Crystal & Symmetry & Case & Functional & Surface energy [J m⁻²] \\
\hline
Fe2CoPd & P4/mmm & (110) surface, 7.6 Å film & PET-OMat-S (machine-learned potential) & 1.99 \\